{"formula": "SiH2I2* → SiHI2* + H* elementary reaction on Si-terminated IrSi ((011) facet, axes b < a < c) with an F precoverage of 5.1 per nm²", "case": "1.57 nm² cell", "xc": "RPBE//rev-vdW-DF2", "remark": "the saddle is mainly another motion than the bond's breaking", "reverse barrier height, Eb,rev, from products at infinite separation on the surface [eV]": 1.42}
{"formula": "Si2H6* → SiH3SiH2* + H* on Ru(10-15) already carrying 5.9 × 10¹⁴ Si adatoms/cm²", "case": "1.35 nm² cell", "xc": "RPBE//rev-vdW-DF2", "remark": "an adsorbate has partly split", "reverse barrier height, Eb,rev, from products at infinite separation on the surface [eV]": 1.00}
{"formula": "surface step AlH(CH3)2(ads) → AlH(CH3)(ads) + CH3(ads) on Al/Co-terminated CoAl(110) with a preadsorbed Cl coverage of 6.6 nm⁻²", "case": "0.91 nm² cell", "xc": "RPBE//rev-vdW-DF2", "remark": "a bond is so stretched that an adsorbate may be little more than its pieces; an adsorbed state may be short-lived; the barrier may be too high, as the path starts above the reactants' lowest state; further bonds break past the saddle", "reverse barrier height, Eb,rev, from products at infinite separation on the surface [eV]": 0.72}
{"formula": "dissociation of adsorbed Si3H8 into adsorbed SiH3SiH2 and SiH3 on the Si-terminated (112) surface of tetragonal WSi2 carrying 14.5 Si adatoms per nm²", "case": "1.24 nm² cell", "xc": "r²SCAN+rVV10//rev-vdW-DF2", "remark": "the same calculation in rev-vdW-DF2 missed its lab check on clean surfaces' barriers; an adsorbed state may be short-lived; the surface itself rearranges; the layer rearranges into a lower form than its reference; the search may have missed a lower arrangement of the layer", "reverse barrier height, Eb,rev, from products at infinite separation on the surface [eV]": 2.57}
{"formula": "SiH3CH3* → CH3* + SiH3* on CH2CHCH2-precovered (3.4 nm⁻²) Co/Si-terminated CoSi(100)", "case": "1.17 nm² cell", "xc": "RPBE//rev-vdW-DF2", "remark": "the layer rearranges into a higher form than its reference, and a lower one may exist", "reverse barrier height, Eb,rev, from products at infinite separation on the surface [eV]": 0.93, "energy of the activated complex relative to the reactant in the gas phase [eV]": 2.02}
{"formula": "surface reaction Ni(CO)4(a) → Ni(CO)3(a) + CO(a) on Si-terminated NiSi2(111) with Ni preadsorbed at 15.6 atoms nm⁻²", "case": "1.15 nm² cell", "xc": "optB88-vdW//rev-vdW-DF2", "remark": "the same calculation in rev-vdW-DF2 missed its lab check on clean surfaces' barriers; the saddle is mainly another motion than the bond's breaking", "reverse barrier height, Eb,rev, from products at infinite separation on the surface [eV]": 2.72, "energy of the activated complex relative to the reactant in the gas phase [eV]": -1.04}
{"formula": "the reaction TaCl* → Ta* + Cl* on Al-terminated Al3Ta(110) precovered with 17.2 Al per nm²", "case": "1.4 nm² cell", "xc": "rev-vdW-DF2", "remark": "this method missed its lab check on clean surfaces' barriers; the surface itself rearranges; an adsorbed state may be short-lived; a lower path, on which other bonds change too, may exist", "reverse barrier height, Eb,rev, from products at infinite separation on the surface [eV]": 0.12}
{"formula": "reaction Si2H6* → 2 SiH3* on Si-terminated tetragonal MoSi2(112) precovered with 3.6 (Cp) per nm²", "case": "1.65 nm² cell", "xc": "optB88-vdW//rev-vdW-DF2", "remark": "the same calculation in rev-vdW-DF2 missed its lab check on clean surfaces' barriers; the layer rearranges into a higher form than its reference, and a lower one may exist; the barrier may be too high, as the path starts above the reactants' lowest state; the search may have missed a lower arrangement of the layer", "reverse barrier height, Eb,rev, from products at infinite separation on the surface [eV]": 1.68}
{"formula": "H loss from Si2H6* to give SiH3SiH2* and H* on the Si-terminated (110) facet of Mo3Si already carrying 17.7 F adatoms per nm²", "case": "1.35 nm² cell", "xc": "optB88-vdW//rev-vdW-DF2", "remark": "the same calculation in rev-vdW-DF2 missed its lab check on clean surfaces' barriers; the surface itself rearranges; the layer rearranges into a higher form than its reference, and a lower one may exist; an adsorbed state may be short-lived", "reverse barrier height, Eb,rev, from products at infinite separation on the surface [eV]": 1.06}
{"formula": "SiH2I2* dissociation to SiH2I* + I* over Si-precovered, Si-terminated NbSi2(10-12) (13.7 adatoms/nm²)", "case": "1.53 nm² cell", "xc": "RPBE//rev-vdW-DF2", "remark": "the surface itself rearranges; the layer has a lower arrangement that the search missed", "reverse barrier height, Eb,rev, from products at infinite separation on the surface [eV]": 1.62}
{"formula": "SiH3Cl(ads) → SiH3(ads) + Cl(ads) on Si-terminated TaSi2(10-12), CH3-precovered at 7.9 nm⁻²", "case": "1.53 nm² cell", "xc": "rev-vdW-DF2", "remark": "this method missed its lab check on clean surfaces' barriers; the surface itself rearranges; the layer has a lower arrangement that the search missed; the barrier may be far too high, as the path may not begin at the reactant's lowest pose; the saddle has no imaginary mode on a rigid slab; further bonds break past the saddle", "reverse barrier height, Eb,rev, from products at infinite separation on the surface [eV]": 1.68}
{"formula": "the reaction SiH3Cl* → SiH3* + Cl* on Ni-terminated δ-Ni2Si(100) (axes b < a < c) precovered with 13.4 Si per nm²", "case": "1.05 nm² cell", "xc": "rev-vdW-DF2", "remark": "this method missed its lab check on clean surfaces' barriers; the surface itself rearranges", "reverse barrier height, Eb,rev, from products at infinite separation on the surface [eV]": 1.91}